DFT results

formula  symmetry  system  theory  largest paramagnetic-state d-shell local moment at long times [Bohr magnetons]  largest equal-time local magnetic moment of any d shell [Bohr magnetons]
TiCu<sub>2</sub>Al  Fm-3m  vanadium dopant on a Ti site, on 1 of 8 sublattice sites  PBEsol+DMFT  1.627  2.481
Cr<sub>3</sub>TeSe<sub>8</sub>  P-3m1  -  PBEsol+DMFT  3.022  3.293